Task: estimate the DFT-r2SCAN result for monoclinic Tl2AgAuS2 (C2/c, monoclinic).
Answer: magnetization M 0.00 Bohr magnetons per atom

Task: estimate the DFT-PBE result for orthorhombic HfTaReOs (Pnma, orthorhombic).
Answer: mass per unit volume 18.15 g cm⁻³, formation energy ΔEcp relative to the most competing phases 62 meV per atom, energy of cohesion 8.17 eV/atom and Fermi-level density of states 0.19 per eV per atom